Simulation summary

Crystal  System  Functional  Core-level Ir 4f7/2 binding energy (from the Fermi level, calibrated to one measured line) [eV]  Core-level Ir 4f7/2 binding-energy shift (relative to the substrate's own line) [eV]  Initial-state part of the Ir 4f7/2 shift (relative to the substrate's own line) [eV]  Final-state (screening) part of the Ir 4f7/2 shift (relative to the substrate's own line) [eV]
Ir(111)-(2×2) with 0.25 ML of O in fcc sites  surface Ir atom (bonded to H and 9 Ir; 1.2 Å below the adsorbate-free surface's top heavy atom) beside adsorbed atomic H, coverage 0.98 × 10¹⁴ cm⁻²  r2SCAN ΔSCF on r2SCAN+rVV10 geometries  60.40  -0.41  -0.61  0.20